P63/mmc Cd(10-11) on Fm-3m CdO(100) by r2SCAN+rVV10 (remark: this method failed a lab check: work of separation) → work of separation W_sep 1.14 J/m²
KLaS2(10-14) [R-3m] on a GeTe(100) [Fm-3m] substrate by r2SCAN+rVV10 → work of separation W_sep 0.607 J/m², shortest distance across the interface 2.53 Å, interface dipole potential step ΔV -1.45 eV
P63/mmc Ti3Al(0001) on R-3c AlF3(10-11) by r2SCAN+rVV10 (remark: this method failed a lab check: work of separation) → work of separation W_sep 1.64 J/m²
Sn(100) [I41/amd] on a CuMnAs(100) [P4/nmm] substrate by r2SCAN+rVV10 → work of separation W_sep 1.33 J/m², shortest distance across the interface 2.73 Å, work function difference (film minus the substrate) -0.225 eV
Au(111)/β-NaFeO2-structured LiGaO2(010) stack by r2SCAN+rVV10 (remark: this method failed a lab check: a work of adhesion's change between two substrates) → work of separation W_sep 1.02 J/m², work of adhesion (capped at twice the metal surface energy) 1.02 J/m², contact angle 99.8 °
CoSi(100) [P213] on a WP2(010) [Cmc21] substrate by r2SCAN+rVV10 → work of separation W_sep 1.96 J/m², shortest distance across the interface 2.07 Å, work function difference (film minus the substrate) -0.443 eV
Au(100) [Fm-3m] on a KF(100) [Fm-3m] substrate by r2SCAN+rVV10 (remark: this method failed a lab check: work of separation) → work of separation W_sep 0.365 J/m²
Al2O3(0001) [R-3c] on a BaMg2Bi2(0001) [P-3m1] substrate by r2SCAN+rVV10 → work of separation W_sep 1.94 J/m², shortest distance across the interface 2.25 Å, interface dipole potential step ΔV -0.599 eV